First-principles data

Within rev-vdW-DF2, Mg in place of one Ir atom in the top plane of the stepped Ir(211) surface is found to have a vertical offset of Mg above the highest atoms of the clean substrate of 0.31 angstrom, an off-site displacement of Mg of 0.32 angstrom, a r(Mg–nearest Ir) of 2.83 angstrom, a net charge on magnesium (Bader partitioning) of 1.43 e and a maximum host-atom displacement Δr_max of 0.09 angstrom. the Mg_Ni defect 4.2 Å beneath the Al/Ni-terminated (110) surface of NiAl was studied in rev-vdW-DF2, where its vertical offset of Mg above the highest atoms of the clean substrate equals -4.09 angstrom, its off-site displacement of Mg equals 0.07 angstrom, its r(Mg–nearest Al) equals 2.60 angstrom, its r(Mg–nearest Ni) equals 2.78 angstrom, its net charge on magnesium (Bader partitioning) equals 1.46 e and its maximum host-atom displacement Δr_max equals 0.21 angstrom.